Simulation summary

[DFT (PBEsol)] SrRbSbCl6 (P312): electron effective mass m* = 1.21 m0